Calculated properties

Q: What does r2SCAN+rVV10 give for monoclinic (P21/c) Hf0.5Zr0.5O2 with Si on 9.38% of the cation sites (stress-free, one quasi-random Zr15Hf14Si3O64 cell) (remark: the monoclinic phase is strongly distorted)?
A: The monoclinic angle is 98.3 degrees and the volume per cation site is 34.17 Å³.

Task: estimate the r2SCAN+rVV10 result for lanthanum and fluorine co-doped monoclinic ZrO2 (P21/c) with cation-site and anion-site dopant fractions of 6.25% and 3.12% respectively (stress-free, one quasi-random Zr30La2O62F2 cell).
Answer: monoclinic angle 98.7 degrees and volume per cation site 35.82 Å³